DFT results

ωB97X-D3(BJ) gives the gas-phase addition TS for WO₂Cl₂ + HBr → WO(OH)BrCl₂ (on the singlet potential energy surface) a d(H–Br) of the breaking bond of 1.67 Å, a Mayer bond order of the scissile hydrogen–bromine bond of 0.54, a W-Br distance (forming bond) of 2.93 Å, a Mayer bond order between the bond-forming W and Br atoms of 0.41, a H-O distance (forming bond) of 1.26 Å and a Mayer bond order between the bond-forming H and O atoms of 0.38.
ωB97X-D3(BJ) predicts that the gas-phase protolysis transition state [MoBr₄···(CH₃)₃CNH₂]‡ leading to Mo((CH₃)₃CNH)Br₃ + HBr (S = 1 pathway) has a H-Br distance (forming bond) of 1.55 Å and a Mayer bond order between the bond-forming H and Br atoms of 0.74.
ωB97X-D3(BJ) gives the transition structure for gas-phase silyl-group transfer between WBr₅ and SiHCl₃ to form W(SiCl₃)Br₄ and HBr (on the doublet potential energy surface) a H-Br distance (forming bond) of 1.68 Å and a Mayer bond order between the bond-forming H and Br atoms of 0.46.